SiO$_{2}$-covered Si(001), Si dangling bond (backed by three O) with As in place of the Si (charge 0; 3.0 Å into the amorphous SiO2 from the interface; nearest its centre are As at 0.0 Å, O at 1.8 Å and O at 1.8 Å) in a stack | PBEsol on HSE06 geometries (remark: atoms' shifts narrowly missed their lab check; one small model of the interface) | defect-induced initial-state O 1s binding-energy shift averaged over 2 atoms 1.8 Å from the defect center (lower-valued of 2 site types at that distance): 0.03 eV | defect-induced O 1s BE shift without final-state effects (one atom 1.8 Å from the defect center, higher signed value of the 2 site types there): 0.15 eV | defect-induced ΔE$_{B}$(Si 2p) (initial state, one atom 3.2 Å from the defect center, lower of 2 distinct values there): -0.09 eV | defect-induced Si 2p BE shift without final-state effects (one atom 3.2 Å from the defect center, higher signed value of the 2 site types there): -0.01 eV | change in initial-state Si 2p binding energy caused by the defect at one atom 3.3 Å from its centre: -0.04 eV | change in initial-state O 1s binding energy caused by the defect at one atom 3.5 Å from its centre: -0.01 eV
metal-insulator-metal stack (amorphous HfO$_{2}$, TiN(001) electrodes, O excess of 5.2 atoms/nm²), interstitial N (1.2 Å outside the electrode's outer plane; nearest its centre are N at 0.0 Å, N at 1.4 Å and Ti at 2.0 Å) in a stack | PBEsol on r2SCAN geometries (remark: atoms' shifts narrowly missed their lab check; one small model of the interface; the stack has a lower, rebuilt form; includes a wider rearrangement of the stack) | defect-induced O 1s BE shift without final-state effects (one atom 2.7 Å from the defect center, higher signed value of the 2 site types there): 0.51 eV | change in initial-state N 1s binding energy caused by the defect at one atom 2.7 Å from its centre: -0.16 eV | change in initial-state Ti 2p binding energy caused by the defect at one atom 2.9 Å from its centre: -0.20 eV | change in initial-state O 1s binding energy caused by the defect at one atom 3.0 Å from its centre: 0.01 eV | change in initial-state Ti 2p binding energy caused by the defect at one atom 3.1 Å from its centre: 0.01 eV | change in initial-state N 1s binding energy caused by the defect at one atom 3.2 Å from its centre: -0.07 eV
non-crystalline HfO$_{2}$ layer over a non-crystalline SiO$_{2}$ underlayer, O vacancy (charge 0; 0.3 Å into the amorphous HfO2 from the interface; nearest its centre are Si at 1.4 Å, Hf at 2.0 Å and O at 2.5 Å) in a stack | PBEsol on HSE06 geometries (remark: atoms' shifts narrowly missed their lab check; one small model of the interface) | defect-induced ΔE$_{B}$(O 1s) (initial state, one atom 3.4 Å from the defect center, lower of 2 distinct values there): -0.04 eV | defect-induced O 1s BE shift without final-state effects (one atom 3.4 Å from the defect center, higher signed value of the 2 site types there): 0.03 eV | change in initial-state Hf 4f binding energy caused by the defect at one atom 3.5 Å from its centre: -0.10 eV | change in initial-state O 1s binding energy caused by the defect at one atom 3.6 Å from its centre: -0.17 eV | change in initial-state Si 2p binding energy caused by the defect at one atom 3.7 Å from its centre: -0.22 eV